{"formula": "amorphous Ga2O3", "case": "Ga atom (neighbours O at 1.77, 1.81, 1.86 and 1.90 Å; nearest metal Ga at 2.82 Å; 5.41 Å from the defect) at an O vacancy holding one H (charge 0; as H on metal; the missing O was bonded to 3 Ga; nearest metals Ga at 1.5 Å, Ga at 2.0 Å, Ga at 3.0 Å, Ga at 3.2 Å and Ga at 3.3 Å)", "xc": "HSE06 on r2SCAN geometries", "remark": "not checked against measurements; a learned potential made the glass; this method's Ga and In couplings were 30 to 70% too small in two measured radicals; the isotropic part lacks core polarization; this form is never the stable one in HSE06", "Fermi contact term of the ⁶⁹Ga nucleus [MHz]": 50.3, "⁶⁹Ga hyperfine tensor eigenvalue closest to zero [MHz]": 48.5, "intermediate-magnitude principal component of the gallium-69 hyperfine interaction [MHz]": 48.6, "⁶⁹Ga hyperfine principal value (largest in magnitude) [MHz]": 53.7}
{"formula": "amorphous ternary oxide containing gallium and zinc in a mole ratio of 5 to 1", "case": "Ga atom (neighbours O at 1.81, 1.87 and 1.93 Å; nearest metal Ga at 2.97 Å; 1.5 Å from the defect) with the most spin in its sphere at an O vacancy (charge +1; the missing O was bonded to 3 Ga; nearest metals Ga at 1.5 Å, Ga at 1.7 Å, Ga at 3.0 Å, Ga at 3.2 Å and Ga at 3.6 Å)", "xc": "LAK on r2SCAN geometries", "remark": "not checked against measurements; a learned potential made the glass; the isotropic part lacks core polarization; this form is never the stable one in HSE06", "Fermi contact term of the ⁶⁹Ga nucleus [MHz]": 1051, "⁶⁹Ga hyperfine tensor eigenvalue closest to zero [MHz]": 992, "intermediate-magnitude principal component of the gallium-69 hyperfine interaction [MHz]": 997, "⁶⁹Ga hyperfine principal value (largest in magnitude) [MHz]": 1164}
{"formula": "amorphous In-Ga-Zn-O (In:Ga:Zn = 2:3:1)", "case": "Ga atom (neighbours O at 1.84, 1.87, 1.88 and 1.88 Å; nearest metal Ga at 3.23 Å; 4.31 Å from the defect) at an O vacancy with one H 4.0 Å away (charge 0; as H on metal; the missing O was bonded to 2 In and 2 Ga; the metals nearest to the vacant site are In at 1.7 Å, Zn at 1.8 Å, Ga at 2.2 Å, Ga at 3.2 Å and Ga at 3.6 Å)", "xc": "HSE06 on r2SCAN geometries", "remark": "not checked against measurements; a learned potential made the glass; it may ionize in a larger cell; this method's Ga and In couplings were 30 to 70% too small in two measured radicals; the isotropic part lacks core polarization; this form is never the stable one in HSE06", "Fermi contact term of the ⁶⁹Ga nucleus [MHz]": 97.0, "⁶⁹Ga hyperfine tensor eigenvalue closest to zero [MHz]": 94.0, "intermediate-magnitude principal component of the gallium-69 hyperfine interaction [MHz]": 94.0, "⁶⁹Ga hyperfine principal value (largest in magnitude) [MHz]": 103}
{"formula": "amorphous Ga-Zn oxide (Ga:Zn = 1:1)", "case": "Ga atom (neighbours O at 1.85, 1.87 and 1.90 Å; H at 1.63 Å; nearest metal Zn at 2.95 Å; 1.63 Å from the defect) at an O vacancy holding one H (charge 0; as H on metal; the missing O was bonded to 3 Ga; nearest metals Ga at 1.9 Å, Ga at 2.0 Å, Ga at 2.4 Å, Zn at 2.9 Å and Zn at 3.4 Å)", "xc": "LAK on r2SCAN geometries", "remark": "not checked against measurements; a learned potential made the glass; it may ionize in a larger cell; the isotropic part lacks core polarization; this form is never the stable one in HSE06", "Fermi contact term of the ⁶⁹Ga nucleus [MHz]": 1446, "⁶⁹Ga hyperfine tensor eigenvalue closest to zero [MHz]": 1414, "intermediate-magnitude principal component of the gallium-69 hyperfine interaction [MHz]": 1415, "⁶⁹Ga hyperfine principal value (largest in magnitude) [MHz]": 1509}
{"formula": "amorphous In-Ga-Zn-O (In:Ga:Zn = 2:1:1)", "case": "metal with the most spin at an O vacancy holding one H (charge 0; with one electron trapped on metals)", "xc": "LAK on r2SCAN geometries", "remark": "not checked against measurements; a learned potential made the glass; the isotropic part lacks core polarization; such forms are almost never the stable ones; some sites may ionize in a larger cell; some sites ionize in HSE06; some sites have a separate and much higher structure than the next lower charge's", "A_iso(⁶⁹Ga), averaged over 5 sites where that is Ga [MHz]": 2175, "minimum isotropic hyperfine coupling constant of ⁶⁹Ga over 5 sites where that is Ga [MHz]": 992, "maximum Fermi contact coupling A_iso of ⁶⁹Ga over the 5 sites where that is Ga [MHz]": 2993, "⁶⁹Ga isotropic hyperfine constant a_iso, 1σ over 5 sites where that metal is Ga [MHz]": 807}